Calculated properties

[ωB97M-V/SMD//B3LYP-D4] the second transition state in the aqueous cleavage of the Si-C bond of Si(OH)3-CH=CH2 (a cluster model of a low-k film, as made or after a plasma) by acid hydrolysis with H3O⁺, 3 further explicit waters, etchant at 1 mol/L, direct path with no adduct; at this point: Si-O forms and Si-C breaks: Si-C Wiberg bond order (bond to the leaving group) = 0.14, intrinsic atomic orbital charge on the central Si = 1.93 e, intrinsic atomic orbital charge on the leaving C = -0.24 e, Si-O Wiberg bond order (forming bond) = 0.05
[ωB97M-V/SMD//B3LYP-D4] the aqueous cleavage of the Si-N bond of Si(NH2)2F-NHSiH3 (a cluster model of silicon nitride) by HF2⁻, 4 further explicit waters, etchant at 1 mol/L, associative path (remark: this method missed its lab check; probably overstates the barrier, as another protonated group would leave first; another path, with a much lower barrier, may be taken instead; ωB97M-V's Si-N barriers are far below those from measured etch rates): gas-phase electronic part of the Gibbs energy barrier at 25 °C = 103.2 kJ/mol, continuum solvation part of the Gibbs energy barrier at 25 °C = -42.5 kJ/mol, zero-point part of the Gibbs energy barrier at 25 °C = -15.5 kJ/mol, thermal enthalpy part of the Gibbs energy barrier at 25 °C = -1.4 kJ/mol, entropic (-TΔS) part of the Gibbs energy barrier at 25 °C = 3.0 kJ/mol
[LAK on r2SCAN geometries] amorphous InGaZnO4 of low density (5.24 g/cm³), In atom (bonded to 6 O at 2.10 to 2.38 Å), defect-free, quenched sample 5 (remark: such values missed their lab check, which had only other elements; a learned potential made the glass; the sign means little, as η is near 1): quadrupole coupling C_Q of ¹¹⁵In = -186 MHz
[r2SCAN+rVV10] amorphous SiO₂ with 4.1 Si-CH₃ groups/nm², C atom (in C2H4O; bonded to 3 H and C) of reacted MeCHO (turned into C3H7O (with CH3 from the slab, on Si)), adsorbate coverage of 0.69 per nm² (remark: one small patch, and a learned potential made the glass; other products may be lower): bond length C-H = 1.09 Å, bond length C-C = 1.51 Å, height above the adsorbate-free surface's top heavy atom = 0.3 Å
[DFT (r2SCAN)] ScAl7N8 [Cm], Ga on Sc's site, an ordered alloy (remark: this charge state isn't settled): distance from the Ga atom to its nearest neighbour, N (charge +1) = 1.93 Å, displacement of the Ga atom from the lattice site (charge +1) = 0.06 Å
[r2SCAN+rVV10] ferroelectric o-phase (Pca21) Hf₀.₅Zr₀.₅O₂ (111) layer between two grounded Ru (0001) contacts, 6 cation planes thick, ordered alloy, hcp Ru strained to fit the film, abrupt single-domain model, polarization counted from cubic fluorite, with 1/2 H added for each outermost cation at its top interface, polarized toward the top interface, planes counted from the interface that the polarization points away from (remark: not checked against measurements): mean cation Bader charge in cation plane 1 = 2.57 e, mean cation Bader charge in cation plane 2 = 2.67 e, mean cation Bader charge in cation plane 3 = 2.67 e, mean cation Bader charge in cation plane 4 = 2.67 e, mean cation Bader charge in cation plane 5 = 2.67 e, mean cation Bader charge in cation plane 6 = 2.55 e
[B2GP-PLYP-D3(BJ)//ωB97X-D3(BJ)] gas-phase dissociative electron attachment e⁻ + CH2=C=O → CHCO⁻ + H, parent molecule: ketene (remark: not checked against measurements): thermochemical threshold energy at 0 K = 2.17 eV
[r2SCAN-D4//ωB97X-D3(BJ)] gas-phase dissociative ionization e⁻ + Mo(iPrCp)H → MoH⁺ + iPrCp + 2 e⁻ (remark: not checked against measurements; a ground state's spin is unsure): thermochemical threshold energy at 0 K = 10.67 eV
[DFT (r2SCAN)] crystalline silicon (Fd-3m) with 2.3×10²⁰ cm⁻³ of carbon impurities occupying 0.463% of the lattice sites, without spin-orbit coupling, periodic arrangement of neutral dopant atoms, undoped bulk r2SCAN cell dimensions (remark: not checked against measurements): dopant scattering potential for electrons (rms matrix element times cell volume, between states 0.39 Å⁻¹ apart and 0.00 eV from the band edge) = 32 eV Å³
[RPBE//rev-vdW-DF2] CCCO adsorbed on Cu(111) (remark: the same calculation in rev-vdW-DF2 missed its lab check): formation energy (against CH4(g), H2O(g) and H2(g)) = 7.01 eV
[transition-state theory on HSE06-D3(BJ)//r2SCAN+rVV10 with a CCSD(T) cluster correction] slab of Si(110) whose top-layer atoms are each capped with one F, etch step (*Si)SiF3 + HF(g) → *SiH + SiF4(g) (HF breaking the last Si-Si back bond; once the site has reacted with 2 F2), 1.25 nm² supercell (remark: r2SCAN+rVV10 missed its lab check on barriers; a higher saddle may lie on the way; a lower path may exist): log10 of the rate of crossing the barrier in s⁻¹ (from the gas at 1 Torr, per free site, 25 °C) = -28.7, log10 of the rate of crossing the barrier in s⁻¹ (from the gas at 1 Torr, per free site, 250 °C) = -15.4, log10 of the rate of crossing the barrier in s⁻¹ (from the gas at 1 Torr, per free site, 600 °C) = -8.2, log10 of the rate constant of crossing the barrier in s⁻¹ (from the adsorbed state, 25 °C) = -21.9
[DFT-PBEsol] La3Pd4Si4 [Immm], r2SCAN structure, axes a < b < c: mean Fermi velocity = 3.94 ×10⁵ m/s